Calculated properties

r2SCAN run on Ca3MoO5 in C2/m finished: calculated electronic band gap = 0.61 eV
r2SCAN run on Cs5KAsI3 in C2/m finished: mass per unit volume = 3.58 g cm⁻³, energy above the lowest-energy combination of other phases = 24 meV atom⁻¹, crystal binding energy relative to isolated atoms = 2.31 eV/atom
r2SCAN run on Ca9Sn3O2 in P-3m1 finished: V/N = 24.9 A^3/atom
r2SCAN run on VMn2Co3B3 in Pmma, (201) surface finished: vacuum work function = 4.35 eV